Simulation summary

Crystal, Case, Theory, Remark, Result
transition state for diffusion of Cl into the Si-terminated C54-TiSi2(111) surface, "axes a < b < c, 1.5 Cl atoms/nm², between its most stable site on the surface and that 2.15 to 4.3 Å deep", rev-vdW-DF2, the clean surface is partly reconstructed; the saddle leads to a state with a displaced host atom, smaller of the two chlorine normal-mode frequencies transverse to the reaction path with the host immobilized 189 cm-1; vibrational wavenumber of Cl in the frozen host (upper of two modes normal to the path) 270 cm-1
excess chlorine atom in a-W4N, "in one cell, at the highest saddle of the easiest endless path, with nearby atoms W 2.29, W 2.33, W 2.37, N 2.58, W 2.58, W 2.83, W 2.90 Å away", r2SCAN, "a learned potential made the glass; no mode is imaginary here, as the unstable one also moves the host", "frequency of the lowest of three localized Cl vibrations with the host held fixed 121 cm-1; ν_2 of Cl (fixed host, ν_1 ≤ ν_2 ≤ ν_3) 303 cm-1; ω_max of the three Cl vibrational modes in the frozen-host approximation 403 cm-1"